| Formula | System | Functional | Remark | Result |
|---|---|---|---|---|
| the aqueous cleavage of the Ge-O bond of Ge(OH)F2-OGe(OH)3 (a cluster model of GeO2) by HF with H3O⁺ | 3 further explicit waters, etchant at 1 mol/L, its parts already together, associative path | r2SCAN-D4/SMD//B3LYP-D4 | this method missed its lab check; the change with temperature is unreliable | lg(k/s⁻¹) per bond from Eyring theory at 80 °C and c(preassociated etchant) = 1 mol/L 6.5 |
| SiBr₃Cl adsorbate on TaSi₂(10-12), Si-terminated | - | r2SCAN+rVV10//rev-vdW-DF2 | the same calculation in rev-vdW-DF2 missed its lab check on binding energies | harmonic Gibbs free energy of adsorption at 10 Pa and 200 °C 0.79 eV; harmonic Gibbs free energy of adsorption at 10 Pa and 300 °C 1.05 eV; harmonic Gibbs free energy of adsorption at 10 Pa and 400 °C 1.30 eV |